Simulation summary

| crystal | system | method | remark | result |
|---|---|---|---|---|
| monoclinic zirconium dioxide | substitutional manganese impurity at the zirconium site, net spin 3 μB at charge 0 and 4 μB at charge -1 | DD-r²SCAN | such values missed their lab check | vertical emission energy if radiative (electron capture at charge 0) 2.42 eV; vertical photoionization energy (electron release from charge -1) 5.09 eV |
| near-interface H interstitial at coherently strained Al₀.₅Ga₀.₅N on GaN(0001) | 5.3 Å into the GaN from interface 1, the Ga face, (0001), of GaN against Al0.5Ga0.5N, bonded to 1 N at charge +1, bonded to 3 Ga at charge -1 | HSE06 | one site in one model; one charge is only metastable; its depth differs with its charge; this method missed its lab check; includes rebonding | vertical level above valence band of GaN (charge 0 to +1) 0.04 eV; relaxation energy after the vertical transition (charge 0 to +1) 3.75 eV; mass-weighted displacement ΔQ between the charge states (+1/0) 7.5 amu^½ Å |